Calculated properties

At the HSE03 level, Co2Mg3Y [P6/mmm, #191] shows an average volume per atom of 20 Å3/atom. At the BEEF-vdW level, AgAs2In3S2 [P-4m2, #115] shows a G_VRH of 18.06 GPa, an E_Hill of 47.85 GPa, an elastic stiffness c11 of 79.01 GPa, an elastic stiffness c12 of 23.66 GPa, an elastic stiffness c13 of 36.98 GPa and an elastic stiffness c33 of 57.15 GPa. According to PET-MAD-S 1.6 (machine-learned potential), Cd6MgSe5Te2 [R3m, #160] has an average volume per atom of 30 Å3/atom. According to PBEsol, AlAs4Ga2In [I-4, #82] has a vt (polycrystal) of 2.718 km s⁻¹ and a Debye temperature derived from elastic moduli of 311.9 K.